When AlSi in Cmmm is calculated with r2SCAN, the total magnetic moment per atom is 0.00 Bohr magnetons per atom.